Calculated properties

amorphous In-Zn oxide (In:Zn = 1:5), Zn atom (neighbours O at 1.93, 2.02 and 2.02 Å; H at 1.67 Å; nearest metal Zn at 2.70 Å; 1.67 Å from the defect) at an O vacancy holding one H (charge 0; as H on metal; the missing O was bonded to 2 In and 1 Zn; nearest metals Zn at 2.0 Å, In at 2.1 Å, In at 2.6 Å, Zn at 2.8 Å and Zn at 3.0 Å) by r²SCAN (remark: a learned potential made the glass; it may ionize in a larger cell; this form is never the stable one in HSE06) -> net s spin on the atom (in its PAW sphere) 0.020 electrons, net p spin on the atom (in its PAW sphere) 0.023 electrons, net d spin on the atom (in its PAW sphere) 0.006 electrons
ScF3(100) at its fivefold site, reaction Sc(acnac)3* → Sc vacancy + Sc(acnac)3(g) (acnac = 4-iminopent-2-en-2-olate) at a top Sc atom (originally bonded to 5 F), 1.62 nm² cell by ωB97M-V//r²SCAN+rVV10 (remark: not checked against measurements; a state may be metastable; crowded by its periodic images; includes a rearrangement of the surface; the vacancy's form may be peculiar to r2SCAN+rVV10) -> desorption energy of the etch product 4.25 eV
regular Si–O bond in the interfacial region of SiO$_2$ on Si(001), 0.7 Å into the amorphous SiO2 from interface 1, total charge 0, reaction: among the atoms of Si-O + HF, a step that breaks F-H and forms Si-F and O-H by r²SCAN+rVV10 (remark: one path at one site in one model; the reactants have a lower arrangement; not checked against measurements) -> reaction energy (final less initial state) 0.55 eV
amorphous MgAl2O4, one N2 molecule by r²SCAN on r²SCAN+rVV10 geometries (remark: not checked against measurements; a learned potential made the glass; in some cells a lower path may be missing, or what the saddle joins is unconfirmed, or the top is approximate, as no saddle converged, or the gas is partly an ion, which semilocal DFT favours) -> barrier to permeation (highest point of the easiest path through the glass, relative to the free gas, median over 5 cells) 4.11 eV
TiSi2 (Cmcm), Ir migration by the vacancy mechanism, on Si's site, paired with a vacancy of Si, axes a < c < b by optB86b-vdW on r²SCAN geometries (remark: not checked against measurements; activation energies built on it missed their lab check) -> migration barrier (within the (010) plane) 1.16 eV, upper bound on the migration barrier (in all three dimensions) 2.44 eV, top of the highest hop in which the guest moves (above the lowest guest-vacancy pair) 1.16 eV
FeSi-type ruthenium monosilicide, interstitial Ar atom (Ar$_{\mathrm{i}}$) by r²SCAN with HSE06 band edges (remark: an unsure finite-size correction; a lower state may be missing; spin-orbit coupling matters here, and is left out; the carriers may be the host's own; a level near a band edge may be too shallow; a charge may not be stable; this method missed its lab check) -> transition level above valence band (+2/+1) 0.42 eV, transition level below conduction band (+2/+1) 0.32 eV
bare RuO2(110), ordered monolayer of the carboxylic acid C13H26O2 (R-COOH → RCOO* + H*, R = dodecyl, H* on a surface anion), 2.55 molecules per nm², 1 per cell by r²SCAN+rVV10 on rev-vdW-DF2 geometries (remark: not checked against measurements; r2SCAN+rVV10's magnetism here may be an artefact; without spin, though the layer may be magnetic) -> reaction energy per molecule (from the uncoated surface and the gas, negative if favourable) -3.81 eV
alpha-Al2O3 (R-3c), W on Al's site, net spin 3 μB at charge 0 and 2 μB at charge -1 by DD-r²SCAN (remark: a lower state was found; such barriers missed their lab check, and real ones can be far lower) -> classical capture barrier from the configuration-coordinate curves (electron capture at charge 0) 0.08 eV, Marcus capture barrier (electron capture at charge 0) 0.04 eV
hydroxylated α-cristobalite SiO$_2$(101) (single silanols, 4.9 OH/nm²), band of the bend of OH bonded to Si (mixed with the Si-O stretch of OH bonded to Si; motion of the slab's own bonds; one mode per cell) at the reacting site before the step O-SiMe3* + SiH2Cl2 → O-SiH2Cl* + SiMe3Cl (earlier: SiMe3(NMe2) binds at O-H and loses NMe2 as HNMe2), simulation cell of 1.6 nm² by r²SCAN+rVV10 (remark: not checked against measurements) -> infrared intensity (per cell, field normal to the surface) 1.2 km/mol
beta-trisilicon tetranitride, Al–Mg defect pair (AlSi–MgSi), ground-state configuration in each charge state by HSEsol (remark: not checked against measurements) -> relaxation volume (charge 0) 10.4 Å³
cubic indium sesquioxide, B substituting for In (BIn), In site of C2 symmetry, q = +2, off-centre B, no free-carrier scattering, 1×10²⁰ cm⁻³, 300 K, RTA by HSE06 (partly with r²SCAN force constants) + T-matrix and Boltzmann transport (remark: the same calculation in r2SCAN missed its lab check on dopants that give free carriers; the defect's scattering is probably a little low) -> phonon frequency (below which 50% of the heat is carried) 1.2 THz, phonon mean free path (below which 50% of the heat is carried) 180 nm
gaseous SiF2(OMe), name: difluoro(methoxo)silicon by binary-encounter-Bethe (BEB) theory on G0W0 levels//ωB97X-D3(BJ) (remark: not checked against measurements) -> electron energy at the peak of the ionization cross section 94 eV
Si_3≡Si• + S near the HfO$_2$/Si(001) interface, 0.6 Å into the silicon from its upper (001) interface with HfO$_2$ (interface 1) by r²SCAN (remark: one site in one model; one charge is only metastable; a lower structure may be missing; the passivant also bonds to other atoms; the defect moves or rebonds away from this site; a nearby site is lower; a lower state of another sort isn't counted; includes a wider rearrangement of the stack; the same calculation in HSE06 missed its lab check) -> transition level above valence band of Si (+1/0) -0.68 eV
ZrSi$_2$ (zirconium disilicide) (Cmcm, #63), vacancy-assisted Nb migration, Zr-site substitution with a V_Zr partner, c < a < b setting by r²SCAN -> Bader charge of Nb (at the transition state) 0.46 e, magnetic moment of Nb (at the transition state) 0 μB, relaxation volume (at the transition state) 16.2 Å³, shortest Nb-Si distance (at the transition state) 2.33 Å, shortest Nb-Zr distance (at the transition state) 2.98 Å
amorphous In-Ga-Zn oxide (In:Ga:Zn = 1:1:4), O atom (bonded to 1 Ga and 3 Zn; 3.05 Å from the defect) at an O vacancy holding one H (charge +1; as H on metal; the missing O was bonded to 1 In and 3 Zn; nearest metals Zn at 1.8 Å, Zn at 1.8 Å, Zn at 2.0 Å, In at 2.4 Å and Ga at 3.6 Å) by HSE06 on r²SCAN geometries (remark: such values missed their lab check; a learned potential made the glass) -> quadrupole coupling C_Q of ¹⁷O -2.51 MHz
conversion of adsorbed CH$_3$CH$_2$OH to adsorbed CH$_2$CH$_2$OH plus adsorbed hydrogen on Ru(0001) covered beforehand by 1.3 COD per nm², 1.59 nm² cell, cod: 1,5-cyclooctadiene by rev-vdW-DF2 (remark: this method missed its lab check on clean surfaces' barriers; it binds differently on the clean surface; the clean surface's cell may differ in width) -> energy of the transition state less that on the clean surface, both relative to the gas 0.22 eV